First-principles data

Calculations on Ca2MnO6Ti in #14 with HSE06 hybrid DFT yield a computed band gap of 3.2 eV.

Experiment gives Ga0.5In0.5As (alloy, F-43m) a band gap of 0.81 eV. Calculations on As2GaIn in #122 with HSE06 hybrid DFT yield a computed band gap of 0.8 eV.

Calculations on Ca3CdO5Sr in #160 with HSE06 hybrid DFT yield a computed band gap of 4.1 eV.

Calculations on AlF7Sn in #74 with HSE06 hybrid DFT yield a computed band gap of 7.4 eV.

With HSE06 hybrid DFT, we obtain for Ca2GaLu3O12Si2 in #142 a computed band gap of 5.5 eV.

Calculations on C36La7O6 in #162 with r2SCAN+rVV10 yield a computed band gap of 0.0 eV.

Calculations on I9Re2W in #11 with HSE06 hybrid DFT yield a computed band gap of 0.4 eV.

With HSE06 hybrid DFT, we obtain for BiF2I in #164 a computed band gap of 1.6 eV.

Calculations on Co2Hf2Na5O24TlV6 in #15 with HSE06 hybrid DFT yield a computed band gap of 3.0 eV.

With r2SCAN+rVV10, we obtain for RbSr2Co5Ge5 in P4/nmm a computed band gap of 0.0 eV.

With r2SCAN meta-GGA, we obtain for Ru2SnTa2Te in #122 a computed band gap of 0.9 eV.

Calculations on CsO8Pa3 in #63 with HSE06 hybrid DFT yield a computed band gap of 4.6 eV.

With HSE06 hybrid DFT, we obtain for K2MgO4Ti in #82 a computed band gap of 5.6 eV.

Calculations on RbSmS2 in R-3m with HSE06 hybrid DFT (remark: 4f levels left out) yield a computed band gap of 3.2 eV.

Calculations on Ac3C12Ge2 in #164 with r2SCAN+D4 yield a computed band gap of 0.0 eV.

With HSE06 hybrid DFT, we obtain for HfO7Ta2 in #62 a computed band gap of 4.8 eV.

Calculations on La2O7Zr2 pyrochlore with HSE06 hybrid DFT yield a computed band gap of 5.6 eV.

Calculations on RbSSeY in #160 with HSE06+D3 yield a computed band gap of 2.8 eV.

With HSE06 hybrid DFT, we obtain for AgHg2InS4 in Cm a computed band gap of 0.7 eV.

With r2SCAN meta-GGA, we obtain for rock-salt NTh in #225 (no spin) a computed band gap of 0.0 eV.

With DD-RSH-CAM with spin-orbit coupling, we obtain for Be3Te4Zn in #160 a computed band gap of 2.4 eV.

Calculations on NiO6SiTe in #149 with HSE06 hybrid DFT yield a computed band gap of 4.8 eV.

With r2SCAN+rVV10, we obtain for Ge3Si in #115 a computed band gap of 0.6 eV.

Calculations on Al15O32Sn8Tl in #1 with r2SCANh yield a computed band gap of 3.1 eV.